Simulation summary

compound	system	theory	total spin moment per cell [μ_B]	max. atomic spin moment ms [μ_B]
chalcopyrite CuAlSe₂	Mn_Al center, 1 out of 8	LDA	4.002	4.364